Calculated properties

* tetragonal AgLaOSe(101) [P4/nmm]: r2SCAN surface energy 0.80 J/m²
* Hf2Zr2N5H [C2], (001) surface: PBEsol surface energy 1.77 J/m²
* CrTi2N3 [P4/nmm], (110) surface: r2SCAN surface energy 1.43 J/m²
* tetragonal MgIn₂Se₄ (magnesium indium selenide) [I-4], (102) face: r2SCAN+rVV10 surface energy 0.65 J/m²
* Ba6SnO2 [C2/m], (001) surface: r2SCAN+rVV10 surface energy 0.25 J/m²
* orthorhombic Nb-Al compound Nb₄Al(010) [Fmmm]: r2SCAN surface energy 2.00 J/m²
* rhombohedral MnHfO₃ (manganese hafnium oxide) [R-3], (0001) face: r2SCAN+U surface energy 0.78 J/m²
* tetragonal Zn₃BeTe₄ (zinc beryllium telluride) [I-42m], (102) face: r2SCAN+rVV10 surface energy 0.47 J/m²
* monoclinic AgMg₈Cd₇Te₁₆ (silver magnesium cadmium telluride) [Pm], (310) face: r2SCAN surface energy 0.29 J/m²
* (CO2)(SO2F2) [Cmm2], (111) surface: r2SCAN+rVV10 surface energy 0.11 J/m²
* tetragonal Li-Zr-Ag-Al compound LiZr₂Ag₂Al(001) [P4/mmm]: r2SCAN surface energy 0.77 J/m²
* triclinic AlKAs₂S₅(-111) [P1]: r2SCAN surface energy 0.28 J/m²
* triclinic In₇Ga₂₄IrO₄₈ (indium gallium iridium oxide) [P1], (11-1) face: r2SCAN surface energy 0.66 J/m²
* orthorhombic Ca₃HfSnO₇ (calcium hafnium tin oxide) [Pmc2₁], (001) face: r2SCAN surface energy 1.38 J/m²
* monoclinic Ba₂Cu₅Si₂ (barium copper silicide) [C2/m], (10-1) face: r2SCAN surface energy 0.92 J/m²
* tetragonal LiCs₃Ge₄O₁₀(001) [P-42₁m], differently terminated: r2SCAN (remark: may be polar) surface energy 0.51 J/m²
* tetragonal Ti-Ta-Re-Pd compound Ti₃Ta₂Re₄Pd(001) [P4/mmm]: r2SCAN surface energy 2.64 J/m²
* tetragonal Mg₅Al₂Te₈ (magnesium aluminum telluride) [I-4m2], (100) face: r2SCAN+rVV10 surface energy 0.43 J/m²
* SmRuGe [Pnma], (201) surface: r2SCAN surface energy 1.40 J/m²
* IrSb [P63/mmc], (11-20) surface: r2SCAN surface energy 1.16 J/m²
* full-Heusler AlTaFe₂(331) [Fm-3m], spin-paired calculation: r2SCAN surface energy 3.59 J/m²
* cubic Fe-Co-Al compound Fe₇Co₈Al(110) [Pm-3m]: r2SCAN surface energy 2.67 J/m²
* tetragonal Cu-In-Pb compound CuInPb₂(103) [P4/nmm]: r2SCAN surface energy 0.36 J/m²
* orthorhombic NbO(PO₄) (niobium oxyphosphate) [P2₁2₁2₁], (101) face: r2SCAN+rVV10 (remark: perhaps lowered by a distortion) surface energy 1.09 J/m²
* WC-type molybdenum monocarbide(11-20): r2SCAN surface energy 3.57 J/m²
* Mg5InAl9Te20 [P1], (211) surface: r2SCAN+rVV10 surface energy 0.53 J/m²
* orthorhombic TiLa₂O₅(210): r2SCAN+U surface energy 0.68 J/m²
* cubic RaTaO₃ (radium tantalum oxide) [Pm-3m], (310) face: r2SCAN surface energy 1.17 J/m²
* triclinic Na₂CuS₂O₈(001) [P-1]: r2SCAN+U+rVV10 surface energy 0.23 J/m²
* Tl3NbS4 [Pnma], (100) surface: r2SCAN+rVV10 surface energy 0.33 J/m²
* tetragonal In₂GaAlTe₄ (indium gallium aluminum telluride) [I-42m], (110) face: r2SCAN+rVV10 surface energy 0.28 J/m²
* hexagonal Hg₃Al₂C (mercury aluminum carbide) [P6₃/mmc], (10-14) face: r2SCAN (remark: perhaps lowered by a distortion) surface energy 0.60 J/m²